- Sr2BiFeO6 [R3]: r2SCAN+U average volume per atom 13.8 Å3/atom
- YHf3N4 [Cmmm]: DFT (r2SCAN) ρ 11.58 g/cm^3, ΔE vs. competing phases 40 meV atom⁻¹, energy of cohesion 7.20 eV atom⁻¹, density of states at the Fermi energy 0.26 per eV per atom
- Y3Cm2P4 [R-3m]: DFT (r2SCAN) average volume per atom 25.3 Å3/atom
- Pd2In [Pnma]: DFT (r2SCAN) net magnetic moment μ 0.00 μB/atom